formula, symmetry, functional, wavelength of the dip in reflectivity [nm], reflectance at the dip minimum [%]
TaV2Ga, P4/mmm, DFT-r2SCAN, 460, 46
ZrPtCuSi2, I-4m2, DFT-r2SCAN, 690, 48
LaScSb, P4/nmm, r2SCAN+rVV10, 540, 33
Zr6GaBi2, P-62m, DFT-r2SCAN, 500, 39
LiCd3, P6_3/mmc, DFT-r2SCAN, 460, 78
Ti2NiN, Cmcm, DFT-r2SCAN, 660, 51
EuAcS2, P4/mmm, r2SCAN+rVV10, 490, 5
LaAu3Al4, P4/mmm, DFT-r2SCAN, 420, 44
ScNiRuZn, F-43m, DFT-r2SCAN, 480, 47
CaY2SnN, P4/mmm, DFT-r2SCAN, 700, 33
MnNi2Cu, P4/mmm, DFT-r2SCAN, 500, 49
Sc8AsP3Te4, R-3m, DFT-r2SCAN, 480, 31
Nb2Cu2GeSi, P4mm, DFT-r2SCAN, 520, 47
CaZn5, Cmcm, DFT-r2SCAN, 690, 57
La3Pd20Si6, Fm-3m, DFT-r2SCAN, 460, 41
HgTl, Pm-3m, DFT-r2SCAN, 500, 24
Ca2Ru2Ga, Immm, DFT-r2SCAN, 410, 46
Zr2Fe3Ru, P6_3/mmc, DFT-r2SCAN, 410, 53
Ca3Si5, Fdd2, DFT-r2SCAN, 470, 41
ordered Ba0.5Ca0.5Rh2, F-43m, DFT-r2SCAN, 400, 43
Y2AgZn4Ga3, P-4m2, DFT-r2SCAN, 470, 50
Ti4CSb2P, P-3m1, DFT-r2SCAN, 480, 43
La3RuPt2Sn3, P-62m, DFT-r2SCAN, 420, 44
VMo2O6, P4_2/mnm, r2SCAN+U, 550, 12
Hf2Rh3In2, R-3m, DFT-r2SCAN, 410, 40
Y3Pd8Zn, R3m, DFT-r2SCAN, 680, 51
L12 ZrIr3, Pm-3m, DFT-r2SCAN, 530, 47
Ca3Au5, P-62m, DFT-r2SCAN, 580, 54
La2Bi2O7, Fd-3m, DFT-r2SCAN, 470, 16
Ba2Cu4GaGe3, P-4m2, DFT-r2SCAN, 460, 31
Ti3Ni, Cmcm, DFT-r2SCAN, 560, 52
Y4NS3, I4/mmm, DFT-r2SCAN, 420, 6